First-principles data

Within r²SCAN+rVV10, monoclinic HfAg2Tl2Te4 (C2/m) is found to have a calculated E_g of 0.30 eV. Within DFT-HSE06, tetragonal Rb2SeI4 (I4/mmm) is found to have a calculated E_g of 2.32 eV. Within DFT-HSE06, monoclinic CaBa2B2S6 (C2/m) is found to have a calculated E_g of 3.15 eV. Within DFT-HSE06, tetragonal Rb2N3Br (P4/mbm) is found to have a calculated E_g of 5.23 eV. Ba6SbSe2I3 (C2/m) was studied in DFT-HSE06, where its calculated E_g equals 0.00 eV. triclinic C15H13Cl2NOS (P-1) was studied in DFT-HSE06, where its calculated E_g equals 2.35 eV. Within DFT-HSE06, trigonal HgAsO3 (P-31m) is found to have a calculated E_g of 2.54 eV. Within r²SCAN+rVV10, CsLaHgTe3 (Cmcm) is found to have a calculated E_g of 1.43 eV. monoclinic Rb3PuO4(OH)2·H2O (P21/c) was studied in DFT-HSE06, where its calculated E_g equals 3.73 eV. Within DFT-HSE06, rhombohedral PuScSe2 (R-3m) is found to have a calculated E_g of 0.00 eV. Within DFT-r2SCAN, tetragonal Hf2Ce2O5S2 (I4/mmm) is found to have a calculated E_g of 0.40 eV. Within r²SCAN+rVV10, orthorhombic CdCs2Te2 (Ibam) is found to have a calculated E_g of 2.45 eV. KTl2NpBr8 (C2/m) was studied in DFT-HSE06, where its calculated E_g equals 0.58 eV. Within DFT-HSE06, cubic Cu6YO8Br (Fm-3m) is found to have a calculated E_g of 0.00 eV. monoclinic ordered NpBr0.5Cl2.5 (Pm) was studied in DFT-HSE06, where its calculated E_g equals 3.73 eV. Within DFT-r2SCAN, monoclinic RhKF4 (C2/c) is found to have a calculated E_g of 1.43 eV.